Calculated properties

## CsAlP2Se2S5 [C2]
r2SCAN+rVV10 results
mean atoms-in-molecules (AIM) charge on Cs: 0.85 e
mean atoms-in-molecules (AIM) charge on Al: 2.33 e
mean atoms-in-molecules (AIM) charge on P: 1.26 e
mean atoms-in-molecules (AIM) charge on Se: -0.64 e
mean atoms-in-molecules (AIM) charge on S: -0.88 e

## Ta₅Cr₄Fe [No. 123]
r²SCAN results
occupation n_5d per Ta atom: 4.0
E_F-referenced center of mass of the occupied Ta 5d partial DOS: -2.35 eV
occupation n_3d per Cr atom: 5.2
E_F-referenced center of mass of the occupied Cr 3d partial DOS: -1.61 eV
occupation n_3d per Fe atom: 6.9
E_F-referenced center of mass of the occupied Fe 3d partial DOS: -2.06 eV